r²SCAN+rVV10 gives K3RhCl6 (No. 14) a C11 of 42.4 GPa, a C12 of 19.8 GPa, a C13 of 15.2 GPa, a C22 of 34.9 GPa, a C23 of 15.8 GPa and a C33 of 38.9 GPa.
r2SCAN meta-GGA predicts that BaLaMg10 (No. 47) has a C11 of 76.3 GPa, a C12 of 16.6 GPa, a C13 of 15.6 GPa, a C22 of 57.7 GPa, a C23 of 22.6 GPa and a C33 of 57.0 GPa.